Simulation summary

| compound | space group | case | theory | Eg of the adopted band structure in HSE06 with spin-orbit interaction [eV] |
|---|---|---|---|---|
| Mg13HgSi7 | R3 | temperature: 300, bands: hse06, carriers: holes, doping: 19 | r2SCAN's bands fitted to HSE06's (with spin-orbit coupling) | 0.44 |